Calculated properties

formula & space group & case & measured & theory & remark & result \\
\hline
thermal atomic layer deposition of Ir by sequential exposure of Ir(211) to (η⁵-C₅H₅)Ir(η⁴-C₄H₆) and NH$_{3}$ & - & doses: 10 Pa for 2 s then 100 Pa for 10 s, with 5 s purges & - & a mean-field microkinetic model on r2SCAN+rVV10//rev-vdW-DF2 (worse than guessing on published processes) & this model missed its lab check; every site acts as a step edge in the model; the precursor already loosens a ligand as it lands; the model has no sink for the precursor's carbon, so any that stays limits growth; self-limited growth & net Ir growth per cycle (400 °C) 4.3 atoms/nm² \\
zinc blende gallium(III) phosphide & - & point defect Ti$_{Ga}$ & GaP (F-43m): defect level above the valence band 1 eV (for Ti, donor, substitutional, DLTS and DLOS), defect level above the valence band 1 eV (for Ti, donor, Ti3+/Ti4+, Ga site, capacitance spectroscopy), defect level below the conduction band 0.5 eV (for Ti, acceptor, substitutional, DLTS and DLOS), defect level below the conduction band 0.5 eV (for Ti, acceptor) & HSE06 & less sure for a partly filled d or f shell; this method missed its lab check & transition level above valence band (+1/0) 0.57 eV; transition level below conduction band (+1/0) 1.69 eV; transition level above valence band (0/-1) 1.57 eV; transition level below conduction band (0/-1) 0.69 eV \\
Pbcn Hf$_{0.5}$Zr$_{0.5}$O$_{2}$ (001) slab in vacuum (2 cation layers) & - & Miller indices referred to a 5.0 × 5.7 × 5.2 Å cell, alternating Hf and Zr planes, clean surface & - & LDA on r2SCAN+rVV10 geometries & not checked against measurements & energy of the crystal that it was cut from relative to the bulk monoclinic (P21/c) phase 194.3 meV per cation \\
alpha-quartz silicon dioxide & - & point defect Ir$_{Si}$, overall spin moment 1 μB when the defect charge is +2, 0 μB when it is +1 & - & HISS & this method missed its lab check & transition level above valence band (+2/+1) 0.43 eV; transition level below conduction band (+2/+1) 8.54 eV \\
rearranged form of bare β-Ga2O3(010), after replacing 2.9 O per nm² by S & - & A = 1.37 nm² per surface cell & - & r2SCAN+rVV10 & - & highest occupied level of the slab's upper half (relative to vacuum) -6.94 eV; lowest unoccupied level of the slab's upper half (relative to vacuum) -4.49 eV \\
cyclo-C(CH$_{2}$CH$_{3}$)CH$_{2}$CH$_{2}$CH$_{2}$CHCH adsorption structure on Mo(111) & - & - & - & rev-vdW-DF2 & this method missed its lab check & formation energy (against CH4(g) and H2(g)) 4.98 eV \\
Σ55 (9-52)[11-2] symmetric tilt grain boundary in bcc Ta & - & - & - & r²SCAN & not checked against measurements; may depend on the cell's size & work of separation 4.29 J/m² \\
reaction RuCp(CO)* → Ru(CO)* + (Cp)* on Ru(10-11) & - & - & - & harmonic transition-state theory on r2SCAN+rVV10//rev-vdW-DF2 & the same calculation in rev-vdW-DF2 missed its lab check on barriers; DFT didn't follow the whole path & log10 of the forward rate constant in s⁻¹ (200 °C) 0.8; log10 of the forward rate constant in s⁻¹ (300 °C) 2.9; log10 of the forward rate constant in s⁻¹ (400 °C) 4.4; log10 of the backward rate constant in s⁻¹ (300 °C, per site at unit coverages) 0.6 \\
niobium monocarbide (NbC) & Fm-3m & (111) slab, one face of a slab cut with steps, 15.5 Å thick, lateral cell 6.34 by 6.34 Å, included angle 60°, Nb lying 1.18 Å under that face's outermost atom & - & r²SCAN & - & Bader charge 1.59 e; shortest Nb-C distance 2.069 Å \\
amorphous WO$_{3}$ with an OH density of 4.1 nm⁻², as a model of native W oxide & - & reaction Ru(tmm)(CO)3 → Ru(tmm)(CO)2* + CO (Ru(tmm)(CO)3 = tricarbonyl(trimethylenemethane)ruthenium) at a full inhibitor layer of acetic acid (bound by AcOH + OH* → C2H3O2* + H2O; 3.4 per nm²), less one molecule per cell,, 1.46 nm² surface unit cell, gas-phase pressure of 10 Pa & - & transition-state theory on r2SCAN+rVV10 & not checked against measurements; from a constrained structure, not a true saddle; one patch of a glass that a learned potential made; the separated products may be too high; with estimated vibrations & log10 of the net rate per site in s⁻¹, ignoring competing reactions (150 °C) -13.1; log10 of the net rate per site in s⁻¹, ignoring competing reactions (250 °C) -10.8; log10 of the net rate per site in s⁻¹, ignoring competing reactions (350 °C) -9.1 \\
monoclinic HfO2 & P21/c & Te on O's site, on the O site with 3 Hf neighbours at a mean 2.08 Å, net spin 0 μB at charge +2 and 1 μB at charge +1 & - & DD-r2SCAN & it has rearranged away from the named sites; a lower electronic state was found; one charge is never the lowest (negative U); such values missed their lab check & emission width at 0 K (electron capture at charge +2) 0.53 eV \\
InGaZnO$_{4}$ (amorphous) & - & Ga atom (neighbours O at 1.84, 1.84 and 1.87 Å; nearest metal Zn at 2.85 Å; 1.67 Å from the defect) with the most spin in its sphere at an O vacancy (charge +1; the missing O was bonded to 1 In, 1 Ga and 1 Zn; nearest metals Ga at 1.7 Å, Zn at 2.1 Å, In at 2.2 Å, Zn at 2.8 Å and Zn at 3.0 Å) & - & LAK on r2SCAN geometries & a learned potential made the glass; this form is never the stable one in HSE06 & net s spin on the atom (in its PAW sphere) 0.087 electrons; net p spin on the atom (in its PAW sphere) 0.104 electrons; net d spin on the atom (in its PAW sphere) 0.006 electrons \\
otherwise H-covered Si(110) & - & cell's unreacted Si-H bonds (9, held in place) around the step SiH2CH3* → SiH* + CH4(g) (at two bonded surface atoms (Si-SiH2CH3 and Si-H)), 1.3 nm² cell & - & PBEsol Born charges & not checked against measurements; the product may have lower forms; rough, from few k-points & summed infrared intensity of their stretches (after the step, field normal to the surface) 49 km/mol \\
platinum silicide (PtSi) & Pnma & point defect P$_{Si}$ & - & r²SCAN & not checked against measurements; the crystal distorts easily, so it may depend on the cell & formation energy relative to that of P's most stable site (extreme Pt-rich limit, where a native defect costs no energy) 0.00 eV; formation energy relative to that of P's most stable site (extreme Si-rich limit, where a native defect costs no energy) 0.00 eV; formation energy relative to that of P's most stable site (chemical potentials midway between their two extremes) 0.00 eV \\
wurtzite Al0.67Sc0.33N with Lu on 8.33% of the cation sites & - & stress-free, one quasi-random Al28Sc16Lu4N48 cell & - & r2SCAN+rVV10 & - & mean Born effective charge of N (perpendicular to c) -2.80 e; mean Born effective charge of N (along c) -2.96 e \\
an isolated pair of neutral Nb and I atoms & - & lowest electronic state found, relative to the separate atoms & - & scalar-relativistic Hartree-Fock & not checked against measurements & interaction energy (0.35 Å apart) 8459.2 eV; interaction energy (0.4 Å apart) 5812.2 eV; interaction energy (0.45 Å apart) 4180.5 eV; interaction energy (0.5 Å apart) 3112.5 eV; interaction energy (0.6 Å apart) 1803.1 eV; interaction energy (0.7 Å apart) 1052.9 eV \\
CHCHC adsorbed on Al-terminated γ-TiAl(110) & - & - & - & RPBE//rev-vdW-DF2 & the same calculation in rev-vdW-DF2 missed its lab check & formation energy (against CH4(g) and H2(g)) 4.37 eV \\
OH/NH-covered β-Si$_{3}$N$_{4}$(0001), with 6.0 OH nm⁻² and 6.0 NH nm⁻² & - & reaction O-[C4H12NSi]* + Hf(NMe2)4 → O-Hf(NMe2)3* + [C4H12NSi]NMe2 (Hf(NMe2)4 = tetrakis(dimethylamido)hafnium) at a full inhibitor layer of bis(dimethylamino)dimethylsilane (bound by SiMe2(NMe2)2 + H* → SiC4H12N* + C2H7N; 2.0 per nm²), less one molecule per cell,, 1.50 nm² surface unit cell, gas-phase pressure of 10 Pa & - & transition-state theory on HSE06-D3(BJ)//r2SCAN+rVV10 & not checked against measurements; a structure isn't fully relaxed; an upper limit; from a constrained structure, not a true saddle; the slab has a lower form; the true top may be higher; with estimated vibrations & log10 of the rate constant of the reaction from the adsorbed state in s⁻¹ (250 °C) -7.7 \\
hexagonal lanthana & P-3m1 & point defect C$_{i}$ & - & HSE06 & - & distance from the C atom to its nearest neighbour, O (charge +4) 1.28 Å; distance from the C atom to its nearest neighbour, O (charge +2) 1.27 Å; distance from the C atom to its nearest neighbour, O (charge 0) 1.30 Å; distance from the C atom to its nearest neighbour, O (charge -1) 1.36 Å; distance from the C atom to its nearest neighbour, O (charge -2) 1.39 Å \\
process HfHF(g) + e⁻ → HfF(g) + H⁺(g) + 2e⁻ & - & - & - & ωB97M-V//ωB97X-D3(BJ) & not checked against measurements; spin-contaminated & thermochemical threshold energy at 0 K 16.09 eV \\
ZB indium(III) phosphide & - & point defect S$_{P}$, defects of charge +1, ignoring scattering from mobile carriers & - & r2SCAN + T-matrix and Boltzmann transport & this method missed its lab check on dopants that give free carriers; the defect's scattering is probably a little low & threshold defect concentration (lowering the lattice thermal conductivity at 300 K by 10%) 2.2e+19 cm⁻³; threshold defect concentration (lowering the lattice thermal conductivity at 300 K by 50%) 3.5e+20 cm⁻³ \\
t-phase ZrO$_{2}$ (space group P42/nmc) with 6.25 cation% Ce & - & on a (111) polar-phase template at +2% epitaxial strain, in its own energetically favored orientation, one Zr$_{30}$Ce$_{2}$O$_{64}$ quasirandom configuration & - & r2SCAN+rVV10 & this method missed its lab check; the tetragonal cell is distorted, and is tetragonal only on average & energy relative to the polar Pca21 film 9.9 meV per formula unit \\
α-Al2O3 & R-3c & N on O's site next to N on O's site, in its lowest form at each charge & - & DD-r2SCAN & not checked against measurements & transition level above valence band (+2/+1) 3.13 eV; pressure coefficient of the transition level's height above the valence band (+2/+1) -16 meV/GPa; pressure coefficient of the transition level's depth below the conduction band (+2/+1) 66 meV/GPa \\
initially clean TiN(100) after adsorption of 16.8 F atoms per nm² & - & A = 0.71 nm² per surface cell & - & r2SCAN+rVV10 & a rebuilt layer, which a real surface needn't reach; the slab may be too thin & number of broken back bonds in the cell 16 \\